DFT results

We ran HSE06 hybrid DFT on HfTaPd6 (space group P63/mmc) and found that its near-Fermi-level density of states (DOS, window half-width ≈ 0.4 eV) is 0.225 states/eV per atom. When SrAu4Zn6 (space group P-6m2) is calculated with WC, the near-Fermi-level density of states (DOS, window half-width ≈ 0.4 eV) is 0.368 states/eV per atom. When SrCu2Al3 (space group Cmcm) is calculated with HSE06 hybrid DFT, the near-Fermi-level density of states (DOS, window half-width ≈ 0.4 eV) is 0.179 states/eV per atom. When a neutral Co vacancy (V_Co) (8-fold site) in Ti2Co4Al3 (space group P-3m1) (supercell size: 36 atoms) is calculated with HSE06 hybrid DFT, the near-Fermi-level density of states (DOS, window half-width ≈ 0.4 eV) is 0.240 states/eV per atom, the spin polarization P close to the Fermi level is 62.21 %, the total spin moment per cell is 17 μ_B and the largest local spin magnetic moment μ_spin is 1.669 μ_B. When a Zr atom occupying a Ta lattice site (Zr_Ta) (next to 6 Nb, 6 Ta and 2 W) in Ta5Nb5W2 (space group C2/m) (on 1 of 15 sublattice sites) is calculated with DFT-LDA, the near-Fermi-level density of states (DOS, window half-width ≈ 0.4 eV) is 1.159 states/eV per atom. When TiW5PtAl (space group Pmm2) is calculated with r2SCAN+SOC, the near-Fermi-level density of states (DOS, window half-width ≈ 0.4 eV) is 0.796 states/eV per atom. We ran HSE12 on Hf3Cu6Ga5 (space group C2/m) and found that its near-Fermi-level density of states (DOS, window half-width ≈ 0.4 eV) is 0.282 states/eV per atom. We ran MVS on a neutral S vacancy (V_S) (5-fold site) in Sc6ZrS8 (space group Fm-3m) (supercell size: 30 atoms) and found that its near-Fermi-level density of states (DOS, window half-width ≈ 0.4 eV) is 0.466 states/eV per atom.